MgSn3O4 (Cm), sheet, 1 layer / PBE+D3(BJ) / enthalpy of formation: -1.4 eV per atom
Al2IrRh (110) (P4/mmm), 10.5 Å slab / PBEsol / average DOS within approximately ±0.2 eV of the Fermi level: 0.373 states/eV per atom
cubic diamond (C), (111) face, 18.5 Å thick hydrogen-passivated film / r²SCAN (remark: doubtful: it includes the strain energy of another functional's geometry) / surface energy referenced to the bulk and molecular H2: -0.952 J m⁻²
As2Nb (100) (C2/m), 4.0 Å slab / LDA / workfunction: 5.2 eV
rutile O2Ti, substitutional W on the Ti site, 1/8 substitution / TPSS / theoretical maximum gap around the Fermi energy: 1.939 eV / theoretical energy of the lowest unoccupied state relative to the highest occupied state: 0.000 eV; vs experimental value: undoped O2Ti (rutile, P42/mnm): band gap = 3.05 eV (298 K)
rhombohedral BiFeO3 (R3c) / revPBE / largest single-site spin moment (m_max): 3.756 Bohr magnetons; vs experimental value: ordered moment = 3.7 μB (perovskite, for Fe, neutron diffraction)
HfZr2GeO8 (P2/m) / PBE / average volume per atom: 12 Å3/atom
La2YNbO7 (Ama2) / MACE-MPA-0 (machine-learned potential) / enthalpy of formation: -3.5 eV per atom